Crystal; Case; Functional; Remark; ΔE_seg (bulk Rh substitutional reference, negative = exothermic segregation) [eV]
Sc at the Σ5 (210)[001] symmetric tilt grain boundary in fcc Rh; substituting for Rh 2.8 Å from the boundary plane, one solute atom per 0.81 nm²; r²SCAN; this method missed its lab check; -0.15